DFT results

Compound & Space group & System & Theory & Remark & Result \\
\hline
the reaction cyclo[CH(O)CHCHCHCHCHCHCH]* → cyclo[CHCHCHCHCHCHCHCH]* + O* on Cu(111) & - & - & RPBE//rev-vdW-DF2 & - & activation barrier from the adsorbed reactant 0.12 eV \\
dissociation of BCl(OH2)⁻ into B(OH2) and Cl⁻ in the gas phase & - & - & ωB97M-V//ωB97X-D3(BJ) & not checked against measurements; the ion is at best metastable & dissociation energy at 0 K 1.93 eV \\
monoclinic hafnium oxide & - & Pd_Hf, total magnetization (μB): 1 for q = -3, 0 for q = -4 & DD-r²SCAN & it has rearranged away from the named sites; a lower electronic state was found; one vibration describes it poorly; such values missed their lab check & Huang Rhys factor (charge -3, from the geometry of charge -4) 88; effective phonon energy (charge -3, along the -3/-4 configuration coordinate) 21 meV; Huang Rhys factor (charge -4, from the geometry of charge -3) 78; effective phonon energy (charge -4, along the -3/-4 configuration coordinate) 23 meV \\
α-quartz SiO2 & P3221 & As on Si's site next to F on O's site, charge -1, spin 1/2, about C1 symmetry, nucleus: F with 1 Si at 1.58 Å, part of the defect, 2.83 Å from the atom with the most spin & HSE06 hybrid DFT & this charge is never the stable one; in a test radical the isotropic part was over 25% off the all-electron value & isotropic ¹⁹F hyperfine coupling a 159 MHz; axial ¹⁹F hyperfine coupling b (A∥ = a + 2b) 13.4 MHz \\
4H-silicon carbide & - & nearest-neighbor V_Si–As_Si pair, 4H polytype, charge -2, spin 1/2, on the quasi-cubic site of Si and the quasi-cubic site of Si, about C1 symmetry, nucleus: Si with 4 C at 1.84 to 1.90 Å, 1.84 Å from the atom with the most spin & DD-PBE0 on HSE06 geometries & the isotropic part lacks core polarization & isotropic ²⁹Si hyperfine coupling a 27.6 MHz; axial ²⁹Si hyperfine coupling b (A∥ = a + 2b) 0.92 MHz \\
fcc Ir(111) / Si-terminated fluorite NiSi2(111) junction & - & written bottom/top, 13:7 surface unit cells matched, mismatch strain up to 1.4%, each crystal twisted by 5° from the previous one (close-packed rows) & r2SCAN meta-GGA & an idealized interface & net Bader charge per area of the lower Ir -5.8 e/nm²; net Bader charge per area of the upper NiSi2 5.8 e/nm² \\
H adatom on free-standing monolayer GaS & - & - & HSE06 hybrid DFT & the same atoms are lower as another defect; one charge is never the lowest in HSE06 (negative U); such values missed their lab check & transition level above valence band (+1/0) 2.14 eV; transition level below conduction band (+1/0) 1.10 eV; transition level relative to the vacuum level (+1/0) -4.63 eV; transition level above valence band (0/-1) 2.05 eV; transition level below conduction band (0/-1) 1.18 eV; transition level relative to the vacuum level (0/-1) -4.72 eV \\
gaseous NF2Br & - & name: bromodifluoroamine & binary-encounter-Bethe (BEB) theory on Hartree-Fock orbitals with an ωB97M-V threshold & not checked against measurements & peak total electron-impact ionization cross section 6.86 Å²; electron energy at the peak of the ionization cross section 92 eV \\
Si dangling bond (backed by one Ge, one O and one Si) with added OH near the interface of HfO2/SiO2 on Si0.5Ge0.5(001) strained to Si & - & 0.6 Å inside Si0.5Ge0.5 from interface 1, the top Si0.5Ge0.5 (001) surface capped by SiO2 & HISS & one site in one model; the site was built around H, so may be tight; a lower structure may be missing; not checked against measurements & binding energy (positive if bound) relative to a free OH radical (charge 0 before and after) 4.96 eV; binding energy (positive if bound) relative to a free OH radical (Fermi level at the VBM of Si0.5Ge0.5) 4.91 eV; binding energy (positive if bound) relative to a free OH radical (Fermi level at mid-gap of Si0.5Ge0.5) 4.96 eV; binding energy (positive if bound) relative to a free OH radical (Fermi level at the CBM of Si0.5Ge0.5) 4.96 eV \\
elementary step SiH2OC(CF3)(CHC(CF3)(O))* → SiH2* + hfac* over Ir(111) & - & hfac: hexafluoroacetylacetonate & harmonic transition-state theory on RPBE//rev-vdW-DF2 & a pose with a barely broken bond is lower; further bonds break past the saddle & log10 of the forward rate constant in s⁻¹ (200 °C) 7.8; log10 of the forward rate constant in s⁻¹ (300 °C) 8.8; log10 of the forward rate constant in s⁻¹ (400 °C) 9.4 \\
polar orthorhombic (Pca21) HfO2 with Al on 6.25% of the cation sites and compensating vacancies on 1.56% of the O sites & - & clamped to the polar phase's (111) plane at +2% biaxial strain, in its own lowest orientation, one quasi-random Hf30Al2O63 cell & r²SCAN+rVV10 & - & mean Bader charge of Al 2.60 e; mean Bader charge of Hf 2.73 e; mean Bader charge of O -1.38 e \\
the reaction SiH3Cl* → SiH3* + Cl* on Si-terminated C54-TiSi2(111) precovered with 10.3 Cl per nm² & - & 1.36 nm² cell & r²SCAN+rVV10//rev-vdW-DF2 & the same calculation in rev-vdW-DF2 missed its lab check on clean surfaces' barriers; the layer has a lower arrangement that the search missed; the barrier may be too high, as the path starts above the reactants' lowest state; the surface itself rearranges; counts from the reactant's rearranged layer; the top may be too high, as its layer is in a higher form than the reactant's; may include a further rebuilding of the surface; the clean surface's value is doubtful & energy of the transition state less that on the clean surface, both relative to the gas 2.16 eV \\
non-crystalline InGaZnO4 carrying 6.9 OH per nm² of surface & - & surface O atom (bonded to H and In, and to Al of the adsorbate; 0.4 Å above the adsorbate-free surface's top heavy atom) beside the adsorbed product of the step O-H* + AlMe3 → O-AlMe2* + CH4, at a coverage of 0.86/nm² & r²SCAN+rVV10 & one small patch, and a learned potential made the glass; the surface is metastable, as it has a lower form; the product may have lower forms & bond length O-H 0.96 Å; bond length O-In 2.18 Å; bond length O-Al (to the adsorbate) 1.86 Å \\
H atom transfer from adsorbed C2H6 to the Al-terminated Al3Ta(110) surface, leaving C2H5* & - & - & harmonic transition-state theory on r²SCAN+rVV10//rev-vdW-DF2 & the same calculation in rev-vdW-DF2 missed its lab check on barriers & log10 of the forward rate constant in s⁻¹ (200 °C) -4.8; log10 of the forward rate constant in s⁻¹ (300 °C) -2.0; log10 of the forward rate constant in s⁻¹ (400 °C) 0.0; log10 of the backward rate constant in s⁻¹ (300 °C, per site at unit coverages) 3.8; log10 of the reaction probability per collision from the gas (300 °C) -14.2 \\
monoclinic zirconia & - & Y_Zr, net charge -1 e & r2SCAN meta-GGA & such values missed their lab check & initial-state O 1s binding-energy shift from the perfect crystal (one atom 3.6 Å from the defect's centre) -0.17 eV \\
thermal ALD of PtSi on Si-terminated PtSi(011) (b < a < c setting) using Pt(PF3)4 followed by SiH4 & - & doses: 10 Pa for 2 s then 100 Pa for 10 s, with 5 s purges & a mean-field microkinetic model on RPBE//rev-vdW-DF2 (worse than guessing on published processes) & this model missed its lab check; growth from the precursor alone may be false; its growth probably isn't truly self-limited; saturation is unsure, as dense layers rebuild the surface; no growth of PtSi; that may be false, as this functional puts deposition too far uphill & net Pt growth per cycle (400 °C) 0.00 atoms/nm²; net Si growth per cycle (400 °C) 0.00 atoms/nm² \\